Calculated properties

crystal  space group  case  functional  remark  result
PNO  Cc  +3% equibiaxial strain in (001)  HSE  -  calculated band gap 6.58 eV
titanium nitride (Ti$_4$N)  Cmmm  -  GGA-PBEsol  -  mean atomic volume 14.2 Å³ per atom
Ag2Bi2O2SSe  P4mm  -  vdW-DF2  -  lowest zone-center optical phonon frequency (negative if imaginary) -62.29 1/cm
chalcopyrite AgAlSe2  I-42d  at 2 GPa  GGA-PBEsol  without LO-TO splitting  highest optical phonon frequency at Γ 365 1/cm
AlVO4  Fd-3m  -  r2SCAN+D3(BJ)-ATM  -  static dielectric constant κ 9.9
SrCa3Ag8  Cm  -  r²SCAN  -  formation energy -0.28 eV/atom
Al$_4$ScSb$_4$P  I$\bar{4}$  -  LDA  -  hole effective mass (harmonic mean over directions) 0.899 m_0; ScAl$_4$P$_5$–ScAl$_4$Sb$_5$ mixing energy (I$\bar{4}$ endmembers as reference) 30.07 meV/atom
Ti-Rh-Al compound Ti$_2$RhAl$_3$  P3m1  -  PET-OMat-S (machine-learned potential)  without LO-TO splitting  highest optical phonon frequency at Γ 321 1/cm
MgHgZn2Te4  Cm  -  LDA  -  mean atomic volume 29.5 Å³ per atom
Tl2PbCl6  P-3m1  -  HISS+SOC  -  calculated band gap 3.18 eV
strontium lead sulfide (SrPb$_3$S$_4$)  R$\bar{3}$m  -  Hartree-Fock+SOC  -  mean atomic volume 29.6 Å³ per atom
orthorhombic SSeTe2Zr2  Imm2, No. 44  -  r²SCAN  -  mean atomic volume 29.7 Å³ per atom
GaKSSe  C2/m  -  r2SCAN+rVV10  -  mean atomic volume 25.6 Å³ per atom
HgTe  F-43m  +0.5% biaxial strain in the (110) plane  vdW-DF3-opt2  -  strain energy per atom 0.280 meV/atom; half-trace of the in-plane stress tensor (compression negative) 0.273 GPa
Rb$_3$SO$_4$F  P$\bar{4}$3m  -  GGA-PBEsol  -  formation energy -2.11 eV/atom
Ag$_2$B$_2$SSe$_3$  C2  -  TM  doubtful  hole effective mass (harmonic mean over directions) 0.342 m_0